Simulation summary

DFT-PBE predicts that Sb substituting for Ge (next to 3 Ge and 1 Si) in SiGe (Cm) (1 in 18) has a lattice parameter a of 13.21 Å, a lattice parameter b of 3.981 Å, a c-axis length of 5.642 Å, an average distance from the dopant site to its 4 nearest neighbors of 2.641 Å and a relative change in volume per atom of 1.128 %.
DFT-PBEsol predicts that a neutral Al vacancy in AlP (I-4m2) (under -2% of biaxial strain in the (001) plane, 32-atom cell, Al-rich) has an E_form of 4.91 eV.
DFT-PBEsol gives the (100) surface of ZrPtSi2 (Pmn21) (4.1 Å film) a mean density of states in a window of roughly ±0.2 eV centred on EF of 0.457 states/eV per atom.
optB88-vdW predicts that a (010)-oriented MoFeP surface (Pnma) (3.6 Å thick) (remark: doubtful) has an electron work function of 4.65 eV.
MACE-MPA-0 (machine-learned potential) predicts that MnCoB4 (Pmm2) (remark: doubtful: it relaxed to a cell whose proportions differ from the given one's by over 8%) has a bulk modulus B0 of 226 GPa.
hybrid DFT (HSE06) predicts that TiSnSe4 (P3m1) has a calculated largest Eg near the Fermi energy of 0.654 eV and a calculated energy separation between the highest filled and lowest empty states of 0.654 eV.
rSCAN predicts that a sheet of CdCl2 (R-3m) (1 layer) has an IP of 8.44 eV.
HSE06@PBE predicts that a 2D sheet of triarsenic acid (P-1) (2-layer-thick film) has a calculated minimum direct energy gap of 5.123 eV.
PBE+D3(BJ) gives a 2D sheet of HfNbSe4 (P2/m) (1 monolayer) an electron work function of 4.97 eV.
PBE+D3(BJ) predicts that a 2D sheet of HfZrS2Te2 (Pm) (1 monolayer) (remark: doubtful) has a mean density of states in a window of roughly ±0.2 eV centred on EF of 0.207 states/eV per atom.
DFT-PBE gives neutral V_C (site 4 of 6) in GeSi5C6 (P3m1) (48 atoms per supercell, pure elements as reference) (remark: doubtful: it includes the strain energy of another functional's geometry) an E_form of 4.05 eV.
DFT (r2SCAN) gives PtCoFe6 (R-3m) a mean density of states in a window of roughly ±0.4 eV centred on EF of 0.412 states/eV per atom, a DOS spin polarization near EF of -35.99 % and a max. atomic spin moment ms of 3.006 Bohr magnetons.
PET-MAD-S 1.6+D3(BJ) (machine-learned potential) gives Te_Se in cubic cadmium(II) selenide (F-43m) (1 out of 16) a substitutional energy of 0.48 eV.
rSCAN predicts that VMo3N4 (P-3m1) has a mean density of states in a window of roughly ±0.4 eV centred on EF of 0.397 states/eV per atom.
DFT-PBE predicts that ordered Sc0.5Al0.5N (P-4m2) has an average volume per atom of 12.6 Å³/atom.
hybrid DFT (HSE06) gives a (11-20)-oriented wurtzite aluminium arsenide surface (10.1 Å thick) a calculated E_gap of 2.23 eV. As measured, bulk AlAs (zincblende, F-43m) has a band gap of 2.15 eV (300 K, indirect).
DFT-PBEsol predicts that HfSi2N4 (I-42d) has an average volume per atom of 10.3 Å³/atom.
PET-OMat-S (machine-learned potential) predicts that a neutral Mo vacancy (site 2 of 2) in MoN (P63/mmc) (32-atom cell, Mo-rich) has an E_form of 0.02 eV.
DFT-PBEsol predicts that a (11-20)-oriented NiAl7 surface (P-6m2) (4.2 Å thick) has an electron work function of 4.21 eV.
PET-OMAD-S+D3(BJ) (machine-learned potential) gives In4Al3GaS3Se5 (Pm) a bulk modulus B0 of 36 GPa.
DFT-PBE predicts that the (10-11) surface of CoAl (R-3m) (7.0 Å film) has a mean density of states in a window of roughly ±0.2 eV centred on EF of 0.712 states/eV per atom and a max. atomic spin moment ms of 1.379 Bohr magnetons.
HSEsol predicts that alumotantite (aluminum orthotantalate) has a calculated largest Eg near the Fermi energy of 4.926 eV and a calculated energy separation between the highest filled and lowest empty states of 4.926 eV.
DFT (LDA) predicts that a (11-20)-oriented VMoN2 surface (P-6m2) (7.1 Å thick) has an electron work function of 4.78 eV.
DFT-PBE predicts that a (010)-oriented ordered Ta0.5Nb0.5P2 surface (Cm) (6.5 Å thick) (remark: doubtful: it includes the strain energy of another functional's geometry) has an E_surf of 1.92 J/m².
DFT-PBEsol gives Ca_K in KNiPS4 (P4_2/mnm) (1 out of 4) (remark: doubtful: the moment doesn't fit the electron count, so bands are partly filled on this k-mesh) a net magnetic moment of the simulation cell (spin only) of 0.777 Bohr magnetons and a max. atomic spin moment ms of 0.172 Bohr magnetons.
PET-OMat-S+D3(BJ) (machine-learned potential) predicts that a neutral Se vacancy (next to 3 W) in MoWSe4 (P-6m2) (24-atom cell, from the pure elements) has an E_form of 3.43 eV.
DFT-PBE predicts that the (100) surface of η-Ta2N3 (Pnma) (8.2 Å film) (remark: doubtful: it includes the strain energy of another functional's geometry) has an E_surf of 1.73 J/m².
EAM (force field) predicts that Pt2Co5Ni (Immm) has a polycrystalline shear wave velocity of 2.099 km/s and a θD from the mean sound velocity of 309.0 K.
HSE06@PBE predicts that a (010)-oriented ordered Hf0.5Zr0.5O2 surface (Pmmn) (7.2 Å thick) has a calculated E_gap of 5.47 eV.
MACE-MPA-0 (machine-learned potential) predicts that As_Si (site 1 of 5) in ordered Ge0.375Si0.625 (Pm) (1 out of 20) has a substitutional energy of 0.10 eV.
revPBE+D3(BJ) predicts that the (11-20) surface of InGaAlAs3 (P3m1) (8.3 Å film) has a conduction band minimum below the vacuum level of 3.79 eV.
DFT-PBE gives Nb_Mo in beta-moly disilicide (P6_222) (1 out of 9) a lattice parameter a of 4.645 Å, a c-axis length of 6.585 Å, an average distance from the dopant site to its 10 nearest neighbors of 2.650 Å and a relative change in volume per atom of 0.905 %.